Computed values

Within r2SCAN ΔSCF on r2SCAN+rVV10 geometries, a C atom (in C5HF6O2; bonded to O and 2 C; one of 2 alike) of reacted hexafluoroacetylacetone (enol) (split into C5HF6O2 (on Zr) and H (on O)) on hydroxylated (1̄11) face of monoclinic-phase ZrO₂ bearing 4.5 bridging OH groups per square nanometer (coverage 0.75 per nm²) (remark: not checked against measurements; other products may be lower; less sure, as electrons probably drifted into a level that the hole pulls down) is found to have a core-level C 1s binding-energy shift (relative to C bonded to O and 2 C in gaseous Hhfac, 1.23, 1.43 and 1.54 Å from its heavy neighbours) of -1.75 eV and a final-state (screening) part of the C 1s shift (relative to C bonded to O and 2 C in gaseous Hhfac, 1.23, 1.43 and 1.54 Å from its heavy neighbours) of -1.57 eV.
Yb impurity replacing Hf at the 180° DW on (010) in the polar o-phase (Pca2_1) of Hf₀.₅Zr₀.₅O₂ (with the tetragonal pattern reversed and the polar layers in register, which is locally Pbca, cations ordered in planes that alternate along c, charge -1, defect at (0, 0, 0) of the non-polar parent's cell, one defect per 53 Å² of wall, wall moving with oxygen crossing the cation plane) was studied in r2SCAN on r2SCAN+rVV10 geometries (remark: not checked against measurements), where its barrier for the same area of wall without the defect equals 0.774 eV.
Within r2SCAN+rVV10, the etch step (*O)2(*S)SiF + HCl(g) → (*O)2SiClF + *SH (HCl breaking the Si-S back bond; S in place of one of the site's O neighbours) on α-cristobalite SiO2(101) with 4.9 single silanols per nm² (1.63 nm² cell) (remark: this method missed its lab check on barriers) is found to have an activation barrier (from the adsorbed state) of 1.25 eV, a transition-state energy (relative to the separated reactants) of 0.94 eV, a reverse barrier of 0.36 eV and an overall barrier (largest rise from any state to a later one) of 1.25 eV.
A substitutional N atom in diamond (C) (charge -1, atom: C with 3 C at 1.45 to 1.46 Å, 2.2 Å from the defect) was studied in HSE06 ΔSCF on r2SCAN geometries (remark: such values missed their lab check), where its core-level C 1s binding-energy shift (relative to the perfect crystal) equals -5.17 eV.
Within transition-state theory on optB88-vdW//r2SCAN+rVV10, the reaction [C5H9O2]* + Ru(tmm)(CO)3 → [C5H9O2]Ru(tmm)(CO)2* + CO (Ru(tmm)(CO)3 = tricarbonyl(trimethylenemethane)ruthenium) at a full inhibitor layer of pivalic acid (bound by tBuCOOH → C5H9O2* + ½ H2; 3.8 per nm²) on clean (0001) facet of Ru (1.57 nm² cell, gas at 10 Pa) (remark: not checked against measurements; from a constrained structure, not a true saddle; with estimated vibrations) is found to have a log10 of the rate constant of the reaction from the adsorbed state in s⁻¹ (250 °C) of -21.5.
The reaction Ru(tmm)(CO)3 → Ru(tmm)(CO)2* + CO (Ru(tmm)(CO)3 = tricarbonyl(trimethylenemethane)ruthenium) at a full inhibitor layer of bis(dimethylamino)dimethylsilane (bound by SiMe2(NMe2)2 + H* → SiC4H12N* + C2H7N; 2.0 per nm²), less one molecule per cell, on β-Si₃N₄(0001) with 6.0 OH/nm² and 6.0 NH/nm² (1.50 nm² cell) was studied in rev-vdW-DF2//r2SCAN+rVV10 (remark: not checked against measurements; the reference layer relaxed to a lower form; the slab has a lower form), where its transition-state energy (relative to the separated reactants) equals 1.08 eV, its activation barrier (from the adsorbed state) equals 1.73 eV, its shift of the transition-state energy by the inhibitor (inhibited less uninhibited surface, each at its best site) equals -0.14 eV, its reaction energy (from the separated reactants to the adsorbed products) equals 0.82 eV and its reaction energy (from the separated reactants to the separated products) equals 0.83 eV.
gaseous PI (name: phosphorus monoiodide) was studied in ωB97X-D3(BJ), where its Hirshfeld charge on the P atom equals 0.01 e, its Hirshfeld charge on the I atom equals -0.01 e, its Hirshfeld spin population on the P atom equals 1.69 and its Hirshfeld spin population on the I atom equals 0.31.
Within rev-vdW-DF2//r2SCAN+rVV10, acetylacetone (enol) adsorbed on Si(100)-(2×1), with one NH2 and one H on each dimer, and every NH2 on the same side of the row (coverage 0.85 per nm², reacted: 1 of its O on 1 Si, 1 of its C on 1 Si, inserted into a surface bond, and in the surface 1 Si-Si bond opened) (remark: not checked against measurements; other products may be lower) is found to have a reactive adsorption energy from the gas (negative if exothermic) of -0.94 eV.
Within PBEsol on r2SCAN+rVV10 geometries, a vacancy of O at the 180° domain wall on (100) in tetragonal BaTiO3 (with a and b clamped to SrTiO3, charge +2, defect at (0.5, 0, 0.5) of the non-polar parent's cell, one defect per 65 Å² of wall) (remark: not checked against measurements; uncorrected for its images' field, which can attract the wall) is found to have a binding energy to the wall (positive if they attract) of 0.005 eV and a size of its energy difference between the two domains of 0.000 eV.
Within B3LYP-D4/C-PCM with 12 explicit outer waters, [Fe(C₂H₄N₄)(OH)(H₂O)₄]2+ in water (octahedral, sextet, ligand bound by 1 ring N, protonated at ring N; ligand, in any protonation state: 3-amino-1,2,4-triazole) is found to have a mean bond length from Fe to the ligand's ring N of 2.086 Å, a mean bond length from Fe to hydroxide of 1.900 Å, a mean bond length from Fe to water of 2.103 Å, a number of hydrogen bonds donated to the outer waters of 8 and a number of hydrogen bonds accepted from the outer waters of 2.
the aqueous cleavage of the Si-H bond of Si(SiH3)3-H (a cluster model of silicon) by acid hydrolysis with H3O⁺ (3 further explicit waters, etchant at 1 mol/L, direct path with no adduct) was studied in r2SCAN-D4/SMD//B3LYP-D4 (remark: this method missed its lab check; probably too high, as the hydronium must stay beside the bond), where its Gibbs energy of the reactant complex relative to the separated reactants (25 °C) equals 36.1 kJ/mol, its Gibbs energy of the transition state relative to the separated reactants (Si-O forms, Si-H breaks and 3 H transfers, 25 °C) equals 125.3 kJ/mol and its Gibbs energy of the product complex relative to the separated reactants (25 °C) equals 2.0 kJ/mol.
solid Mo(C5H15N2Si)(NtBu)2Br (C5H15N2Si has SMILES CN(C)[N-][Si](C)(C)C) (molecular crystal, space group P21/c, 4 formula units per primitive cell, hypothetical packing copied from the W analogue, an ordered model of a disordered crystal) was studied in r2SCAN+rVV10//rev-vdW-DF2 (remark: the same calculation in rev-vdW-DF2 missed its lab check on differences between like compounds), where its static sublimation energy (no vibrations) equals 117.0 kJ/mol and its sublimation enthalpy at 298 K (estimated as the static energy minus 2RT) equals 112.1 kJ/mol.
gaseous AsH2Cl (name: chloroarsine) was studied in PBE0-D3(BJ)//ωB97X-D3(BJ), where its vertical ionization energy equals 10.18 eV.
Interstitial N in Ni3Si (Pm-3m) (most stable site, N next to 6 Ni) was studied in DFT-r2SCAN, where its shortest N-Ni distance equals 1.80 Å and its distance of N from the nearest ideal Ni site equals 1.73 Å.
An O atom (bonded to 2 Ga and 1 Zn at 1.80 to 2.06 Å) in InGaZnO₄ with an amorphous structure (defect-free, quenched sample 2) was studied in DFT-r2SCAN (remark: such values missed their lab check; a learned potential made the glass), where its quadrupole coupling C_Q of ¹⁷O equals 5.60 MHz and its field-gradient asymmetry η equals 0.36.
A surface O atom (bonded to Al, and to Hf of the adsorbate; 2.1 Å above the adsorbate-free surface's top heavy atom) beside the adsorbed product of the step HfCl3* → HfCl2* + Cl* (earlier: HfCl4 dissociates at its bond to Cl) on bare α-Al2O3(0001) (coverage 0.73 per nm²) was studied in r2SCAN+rVV10 (remark: the product may have lower forms), where its bond length O-Al equals 1.75 Å and its bond length O-Hf (to the adsorbate) equals 1.91 Å.
SiI adsorbed on Ni/Si-terminated NiSi(010) (axes b < a < c) was studied in rev-vdW-DF2, where its net Bader charge on the adsorbate equals 0.10 e, its work function change on adsorption (one adsorbate per 1.16 nm²) equals 0.08 eV and its highest harmonic wavenumber of the adsorbate equals 388 cm-1.
an Si atom inserted into amorphous W₂C (relaxed from the largest voids, mean over sites) was studied in PBEsol on r2SCAN geometries (remark: not checked against measurements; a learned potential made the glass; the glass settled further at some sites), where its solution energy (against bulk Si) equals -0.03 eV.
Within transition-state theory on optB88-vdW//r2SCAN+rVV10, the reaction [C2H5O]* + MoCl5 → Cl* + [C2H5O]MoCl4* at a full inhibitor layer of ethanol (bound by EtOH → C2H5O* + ½ H2; 4.7 per nm²) on clean (111) facet of Cu (1.48 nm² cell, gas at 10 Pa) (remark: not checked against measurements; no saddle was found; the products lie above the transition state; with estimated vibrations) is found to have a log10 of the forward rate per site in s⁻¹, ignoring the reverse reaction (400 °C) of 4.1.
Within ωB97M-V//ωB97X-D3(BJ), the fragmentation pathway [SO₂Cl]⁺ → SO₂ + [Cl]⁺ (gas phase) (remark: not checked against measurements) is found to have a dissociation energy at 0 K of 3.50 eV.
B2 adsorbed on Ru/Si-terminated CsCl-type RuSi(110) was studied in optB88-vdW//rev-vdW-DF2 (remark: the same calculation in rev-vdW-DF2 missed its lab check), where its formation energy (against BH3(g) and H2(g)) equals -0.49 eV.
Within transition-state theory on r2SCAN+rVV10, the reaction [C5H7O2]* + HfCp2Me2 → Me* + [C5H7O2]Hf(C5H5)2Me* (HfCp2Me2 = bis(cyclopentadienyl)dimethylhafnium) at a full inhibitor layer of acetylacetone (enol) (bound by Hacac + OH* → C5H7O2* + H2O; 3.3 per nm²), less one molecule per cell, on OH-terminated amorphous HfO₂ (6.7 OH nm⁻²) (1.19 nm² cell, gas at 10 Pa) (remark: not checked against measurements; an unconfirmed saddle; one patch of a glass that a learned potential made; with estimated vibrations) is found to have a Arrhenius activation energy of the reaction from the adsorbed state (250 °C) of 1.44 eV, a log10 of the prefactor of the reaction from the adsorbed state in s⁻¹ (250 °C) of 11.3, a log10 of the rate constant of the reaction from the adsorbed state in s⁻¹ (250 °C) of -2.6 and a log10 of the forward rate per site in s⁻¹, ignoring the reverse reaction (250 °C) of -11.4.
F⁻-induced Ge–Sn bond scission in the GeSn model cluster GeF₃-SnH₃ in water (3 further explicit waters, etchant at 1 mol/L, associative path) was studied in LC-ωPBE-D3(BJ)/SMD//B3LYP-D4 (remark: this method missed its lab check), where its Gibbs energy of the fourth transition state relative to the separated reactants (Ge-O forms, 25 °C) equals 131.4 kJ/mol, its Gibbs energy of the fourth intermediate relative to the separated reactants (with the bond broken and a new group on the center, 25 °C) equals 97.7 kJ/mol, its Gibbs energy of the fifth transition state relative to the separated reactants (2 H transfers, 25 °C) equals 110.7 kJ/mol and its Gibbs energy of the product complex relative to the separated reactants (25 °C) equals 2.3 kJ/mol.
Within DFT-r2SCAN, an O atom (bonded to 2 In and 1 Ga; to 3 In and 1 Ga without the defect; 2.12 Å from the defect) at an O vacancy (charge +2; the missing O was bonded to 2 In and 1 Ga; nearest metals In at 2.1 Å, In at 2.7 Å, Ga at 3.0 Å, Ga at 3.1 Å and Ga at 3.2 Å) in non-crystalline In-Ga oxide of metal composition In:Ga = 1:1 (remark: such values missed their lab check; a learned potential made the glass; includes a lasting rearrangement of the glass) is found to have a quadrupole coupling C_Q of ¹⁷O of 4.73 MHz and a field-gradient asymmetry η of 0.37.